Calculated properties

1. Sr2PdIn2Sn4 [I4/mmm]: r2SCAN ωp 4.51 eV, RMS Fermi velocity 6.88 ×10⁵ m/s, product of electrical resistivity ρ and carrier mean free path λ 18.5 ×10⁻¹⁶ Ω m², minimum unscreened plasma frequency 3.81 eV, maximum plasma energy ħω_p 4.82 eV, ρλ product along the best axis 16.3 ×10⁻¹⁶ Ω m²
2. AgCl6PdTl2 [I4/m, #87]: r²SCAN+rVV10 ωp 2.03 eV, RMS Fermi velocity 4.99 ×10⁵ m/s, product of electrical resistivity ρ and carrier mean free path λ 63.5 ×10⁻¹⁶ Ω m², current spin polarization 34 %